compound; system; functional; remark; result
gaseous Zn(OMe); name: methoxozinc; binary-encounter-Bethe (BEB) theory on Hartree-Fock orbitals with an ωB97M-V threshold; this method missed its lab check; maximum total electron-impact ionization cross section 7.47 Å²
gaseous Al2Me6; name: trimethylaluminium dimer; binary-encounter-Bethe (BEB) theory on Hartree-Fock orbitals with an ωB97M-V threshold; this method missed its lab check; maximum total electron-impact ionization cross section 23.7 Å²
gaseous AlBr3(py); name: tribromo(pyridine)aluminium; binary-encounter-Bethe (BEB) theory on Hartree-Fock orbitals with an ωB97M-V threshold; this method missed its lab check; maximum total electron-impact ionization cross section 25.5 Å²
gaseous InH(OH)2; name: hydridodihydroxoindium; binary-encounter-Bethe (BEB) theory on Hartree-Fock orbitals with an ωB97M-V threshold; this method missed its lab check; maximum total electron-impact ionization cross section 7.79 Å²
gaseous NbH2; name: niobium dihydride; binary-encounter-Bethe (BEB) theory on G0W0 levels//ωB97X-D3(BJ); not checked against measurements; "maximum total electron-impact ionization cross section 7.84 Å²; E(σ_max) for electron-impact ionization 56 eV"
gaseous Mo(EtCp)(CO); name: carbonyl(ethylcyclopentadienyl)molybdenum; binary-encounter-Bethe (BEB) theory on G0W0 levels//ωB97X-D3(BJ); not checked against measurements; "maximum total electron-impact ionization cross section 29.1 Å²; E(σ_max) for electron-impact ionization 70 eV"
gaseous Hf(OtBu)3; name: tris(tert-butoxo)hafnium; binary-encounter-Bethe (BEB) theory on G0W0 levels//ωB97X-D3(BJ); not checked against measurements; "maximum total electron-impact ionization cross section 45.9 Å²; E(σ_max) for electron-impact ionization 74 eV"
gaseous Zr(OiPr); name: isopropoxozirconium; binary-encounter-Bethe (BEB) theory on G0W0 levels//ωB97X-D3(BJ); not checked against measurements; "maximum total electron-impact ionization cross section 17.5 Å²; E(σ_max) for electron-impact ionization 64 eV"
gaseous AuO; name: gold monoxide; binary-encounter-Bethe (BEB) theory on G0W0 levels//ωB97X-D3(BJ); not checked against measurements; "maximum total electron-impact ionization cross section 8.26 Å²; E(σ_max) for electron-impact ionization 82 eV"
gaseous BMe2(NH2); name: aminodimethylborane; binary-encounter-Bethe (BEB) theory on Hartree-Fock orbitals with an ωB97M-V threshold; this method missed its lab check; maximum total electron-impact ionization cross section 10.2 Å²
gaseous SiBr(OMe)2; name: bromodimethoxosilicon; binary-encounter-Bethe (BEB) theory on G0W0 levels//ωB97X-D3(BJ); this method missed its lab check; maximum total electron-impact ionization cross section 16.5 Å²
gaseous CHClBr2; name: dibromochloromethane; binary-encounter-Bethe (BEB) theory on Hartree-Fock orbitals with an ωB97M-V threshold; this method missed its lab check; maximum total electron-impact ionization cross section 12.7 Å²
gaseous SnEt2Cl; name: chlorodiethyltin; binary-encounter-Bethe (BEB) theory on G0W0 levels//ωB97X-D3(BJ); this method missed its lab check; maximum total electron-impact ionization cross section 20.4 Å²
gaseous GaCl2(dmae); name: dichloro(2-dimethylaminoethoxo)gallium; binary-encounter-Bethe (BEB) theory on Hartree-Fock orbitals with an ωB97M-V threshold; this method missed its lab check; maximum total electron-impact ionization cross section 21.4 Å²
gaseous Ru(chd)(CO)3; name: tricarbonyl(1,3-cyclohexadiene)ruthenium; binary-encounter-Bethe (BEB) theory on G0W0 levels//ωB97X-D3(BJ); not checked against measurements; "maximum total electron-impact ionization cross section 30.5 Å²; E(σ_max) for electron-impact ionization 79 eV"
gaseous Hf(NCO)2; name: bis(isocyanato)hafnium; binary-encounter-Bethe (BEB) theory on G0W0 levels//ωB97X-D3(BJ); not checked against measurements; "maximum total electron-impact ionization cross section 14.3 Å²; E(σ_max) for electron-impact ionization 79 eV"
gaseous TiBr3; name: titanium tribromide; binary-encounter-Bethe (BEB) theory on G0W0 levels//ωB97X-D3(BJ); not checked against measurements; "maximum total electron-impact ionization cross section 16.1 Å²; E(σ_max) for electron-impact ionization 63 eV"
gaseous AsCl2(OEt); name: dichloro(ethoxy)arsine; binary-encounter-Bethe (BEB) theory on G0W0 levels//ωB97X-D3(BJ); this method missed its lab check; maximum total electron-impact ionization cross section 17.8 Å²
gaseous AlO2; name: aluminium dioxide; binary-encounter-Bethe (BEB) theory on G0W0 levels//ωB97X-D3(BJ); this method missed its lab check; maximum total electron-impact ionization cross section 6.29 Å²
gaseous MeCN; name: acetonitrile; binary-encounter-Bethe (BEB) theory on G0W0 levels//ωB97X-D3(BJ); this method missed its lab check; maximum total electron-impact ionization cross section 6.17 Å²
gaseous Sc(vinyl)3; name: trivinylscandium; binary-encounter-Bethe (BEB) theory on G0W0 levels//ωB97X-D3(BJ); not checked against measurements; "maximum total electron-impact ionization cross section 20.2 Å²; E(σ_max) for electron-impact ionization 70 eV"
gaseous AsH(NH2); name: amidohydridoarsenic; binary-encounter-Bethe (BEB) theory on G0W0 levels//ωB97X-D3(BJ); this method missed its lab check; maximum total electron-impact ionization cross section 7.57 Å²
gaseous Ir(CO)(PH3); name: carbonyl(phosphine)iridium; binary-encounter-Bethe (BEB) theory on G0W0 levels//ωB97X-D3(BJ); not checked against measurements; "maximum total electron-impact ionization cross section 16.4 Å²; E(σ_max) for electron-impact ionization 68 eV"
gaseous TiCpCl3; name: trichloro(cyclopentadienyl)titanium; binary-encounter-Bethe (BEB) theory on G0W0 levels//ωB97X-D3(BJ); not checked against measurements; "maximum total electron-impact ionization cross section 25.3 Å²; E(σ_max) for electron-impact ionization 71 eV"
gaseous VCl3(NiPr2); name: trichloro(diisopropylamido)vanadium; binary-encounter-Bethe (BEB) theory on G0W0 levels//ωB97X-D3(BJ); not checked against measurements; "maximum total electron-impact ionization cross section 33.1 Å²; E(σ_max) for electron-impact ionization 74 eV"
gaseous SiMe3(O2CH); name: (formato)trimethylsilane; binary-encounter-Bethe (BEB) theory on Hartree-Fock orbitals with an ωB97M-V threshold; this method missed its lab check; maximum total electron-impact ionization cross section 15.7 Å²
gaseous Rh(Me-amd)(CO); name: carbonyl(N,N'-dimethylacetamidinato)rhodium; binary-encounter-Bethe (BEB) theory on G0W0 levels//ωB97X-D3(BJ); not checked against measurements; "maximum total electron-impact ionization cross section 26.7 Å²; E(σ_max) for electron-impact ionization 76 eV"
gaseous NH3; name: ammonia; binary-encounter-Bethe (BEB) theory on Hartree-Fock orbitals with an ωB97M-V threshold; this method missed its lab check; maximum total electron-impact ionization cross section 3.08 Å²
gaseous NbCl5(PH3); name: pentachloro(phosphine)niobium; binary-encounter-Bethe (BEB) theory on G0W0 levels//ωB97X-D3(BJ); not checked against measurements; "maximum total electron-impact ionization cross section 27.0 Å²; E(σ_max) for electron-impact ionization 66 eV"
gaseous Pt(CO)2(NCMe); name: (acetonitrile)dicarbonylplatinum; binary-encounter-Bethe (BEB) theory on Hartree-Fock orbitals with an ωB97M-V threshold; not checked against measurements; "maximum total electron-impact ionization cross section 16.5 Å²; E(σ_max) for electron-impact ionization 86 eV"
gaseous GaHEt2; name: diethylhydridogallium; binary-encounter-Bethe (BEB) theory on Hartree-Fock orbitals with an ωB97M-V threshold; this method missed its lab check; maximum total electron-impact ionization cross section 14.8 Å²
gaseous TiClBr3; name: tribromochlorotitanium; binary-encounter-Bethe (BEB) theory on G0W0 levels//ωB97X-D3(BJ); not checked against measurements; "maximum total electron-impact ionization cross section 19.1 Å²; E(σ_max) for electron-impact ionization 65 eV"